DFT (PBEsol) run on Pd₃PtHg₂Te₆ in C2/m finished: average bond length from Pt to its 6 closest atoms = 2.696 Å, average bond length from Pd to its 6 closest atoms = 2.705 Å